| crystal | space group | case | theory | remark | result |
|---|---|---|---|---|---|
| orthorhombic CaAu2Al | Pnma | substitutional indium impurity at the aluminum site (In(Al)), site fraction 1/8 | DFT (LDA) | - | near-Fermi-level density of states (DOS, window half-width ≈ 0.4 eV) 0.351 states/eV per atom |
| tetragonal Ti5Al11 | P4mm | - | TM | - | near-Fermi-level density of states (DOS, window half-width ≈ 0.4 eV) 0.464 states/eV per atom |
| triclinic BaAu11Zn | P-1 | neutral interstitial nitrogen (N(i)), calculated in a cell of 26 atoms | HSE03 | - | near-Fermi-level density of states (DOS, window half-width ≈ 0.4 eV) 0.254 states/eV per atom |
| MgPtPdAu | Pmmm | - | MGGAC | - | near-Fermi-level density of states (DOS, window half-width ≈ 0.4 eV) 0.480 states/eV per atom |
| triclinic Ta5Cu4Ge4 | P-1 | substitutional niobium impurity at the tantalum site (Nb(Ta)) (11-fold site), site fraction 1/10 | DFT (PBEsol) | - | near-Fermi-level density of states (DOS, window half-width ≈ 0.4 eV) 0.305 states/eV per atom |
| tetragonal MgZr3Ru2 | P4/mmm | - | rMS-RPBEl | - | near-Fermi-level density of states (DOS, window half-width ≈ 0.4 eV) 0.516 states/eV per atom |
| trigonal Zr3PtCu2Al3 | P31m | neutral zirconium-site vacancy (V(Zr)), calculated in a cell of 27 atoms | MS-PBEl | - | near-Fermi-level density of states (DOS, window half-width ≈ 0.4 eV) 0.629 states/eV per atom |
| Nb3VO8 | Pm | - | hybrid DFT (HSE06) | - | near-Fermi-level density of states (DOS, window half-width ≈ 0.4 eV) 0.152 states/eV per atom; spin polarization near EF 45.98 %; max. atomic spin moment ms 1.915 μ_B |
| tetragonal Ni5Ga2Sb | I4/mmm | neutral gallium-on-antimony antisite defect (Ga(Sb)), calculated in a cell of 32 atoms | HISS | - | near-Fermi-level density of states (DOS, window half-width ≈ 0.4 eV) 0.329 states/eV per atom |
| Ta2WMoSe8 | P-6m2 | - | HSE06+D3(BJ) | - | near-Fermi-level density of states (DOS, window half-width ≈ 0.4 eV) 0.298 states/eV per atom |
| rock-salt InP | Fm-3m | substitutional yttrium impurity at the indium site (Y(In)), site fraction 1/16 | r2SCAN+SOC | - | near-Fermi-level density of states (DOS, window half-width ≈ 0.4 eV) 0.441 states/eV per atom |
| Mo3VS5Se3 | Pm | neutral Se vacancy (site 1 of 3), 24-atom cell | rVV10 | - | near-Fermi-level density of states (DOS, window half-width ≈ 0.4 eV) 0.418 states/eV per atom |
| trigonal Ta2CrC3 | P-3m1 | substitutional hafnium impurity at the chromium site (Hf(Cr)), site fraction 1/8 | DFT (PBEsol) | doubtful: two programs disagree under PBEsol | near-Fermi-level density of states (DOS, window half-width ≈ 0.4 eV) 0.435 states/eV per atom; net spin magnetic moment per cell 11.42 μ_B |
| La5Pb3Se | P63/mcm | neutral Se interstitial, 36-atom cell | DFT (r2SCAN) | - | near-Fermi-level density of states (DOS, window half-width ≈ 0.4 eV) 0.594 states/eV per atom |
| orthorhombic La7Ni16 | Fmm2 | - | r2SCAN+rVV10 | - | near-Fermi-level density of states (DOS, window half-width ≈ 0.4 eV) 0.612 states/eV per atom |
| tetragonal Hf2PdAu3 | P4mm | substitutional titanium impurity at the hafnium site (Ti(Hf)) (next to 9 Au and 1 Pd), site fraction 1/8 | DFT (PBEsol) | - | near-Fermi-level density of states (DOS, window half-width ≈ 0.4 eV) 0.364 states/eV per atom |
| trigonal Hf3Zr3IrSb2 | P31m | - | r2SCAN+rVV10 | - | near-Fermi-level density of states (DOS, window half-width ≈ 0.4 eV) 0.673 states/eV per atom |
| trigonal Sn2Pt3S3Se7 | P3m1 | - | rVV10 | - | near-Fermi-level density of states (DOS, window half-width ≈ 0.4 eV) 0.186 states/eV per atom |
| NbRu2RhAl2 | P4mm | - | DFT (PBEsol) | - | near-Fermi-level density of states (DOS, window half-width ≈ 0.4 eV) 0.508 states/eV per atom |
| monoclinic LaAuZn2Si | C2 | substitutional aluminum impurity at the silicon site (Al(Si)), site fraction 1/5 | hybrid DFT (HSE06) | - | near-Fermi-level density of states (DOS, window half-width ≈ 0.4 eV) 0.316 states/eV per atom |
| tetragonal Ru2Rh3CoAl6 | I4/mmm | - | rev-vdW-DF2 | doubtful | near-Fermi-level density of states (DOS, window half-width ≈ 0.4 eV) 0.292 states/eV per atom |
| monoclinic HfScZr6Sb4P4 | Cm | - | BEEF-vdW | - | near-Fermi-level density of states (DOS, window half-width ≈ 0.4 eV) 0.407 states/eV per atom |
| orthorhombic Pd14CuBi | Amm2 | - | optB86b-vdW | - | near-Fermi-level density of states (DOS, window half-width ≈ 0.4 eV) 1.368 states/eV per atom |
| hexagonal Ta2W3C5 | P-6m2 | - | DFT (LDA) | - | near-Fermi-level density of states (DOS, window half-width ≈ 0.4 eV) 0.423 states/eV per atom |
| Pt2NiCuAl6 | Cm | - | MS-PBEl | - | near-Fermi-level density of states (DOS, window half-width ≈ 0.4 eV) 0.206 states/eV per atom |
| La4Cu3S4O4 | Fmm2 | - | DFT (PBEsol) | doubtful: it relaxed to a cell whose proportions differ from the given one's by over 8% | near-Fermi-level density of states (DOS, window half-width ≈ 0.4 eV) 0.403 states/eV per atom |
| Ca2Zn3Ga4Al | P-4m2 | neutral Ca interstitial, 30-atom cell | DFT (LDA) | - | near-Fermi-level density of states (DOS, window half-width ≈ 0.4 eV) 0.259 states/eV per atom |
| Y2Cu3GaGe4 | P-4m2 | neutral Ge vacancy (site 2 of 3), 30-atom cell | hybrid DFT (HSE06) | - | near-Fermi-level density of states (DOS, window half-width ≈ 0.4 eV) 0.188 states/eV per atom |
| Ag3TeS3 | P21/m | neutral Te-on-Ag antisite (5-fold site), 28-atom cell | DFT (LDA) | - | near-Fermi-level density of states (DOS, window half-width ≈ 0.4 eV) 0.351 states/eV per atom |
| orthorhombic TaMo2BC | Pmc21 | - | DFT (r2SCAN) | - | near-Fermi-level density of states (DOS, window half-width ≈ 0.4 eV) 0.485 states/eV per atom |
| orthorhombic Cu2HgSnS2Te2 | Fmm2 | substitutional gallium impurity at the mercury site (Ga(Hg)), site fraction 1/4 | AM05 | - | near-Fermi-level density of states (DOS, window half-width ≈ 0.4 eV) 0.192 states/eV per atom |
| trigonal Co2AlSi2 | P-3m1 | substitutional iron impurity at the cobalt site (Fe(Co)), site fraction 1/18 | hybrid DFT (HSE06) | - | near-Fermi-level density of states (DOS, window half-width ≈ 0.4 eV) 0.267 states/eV per atom |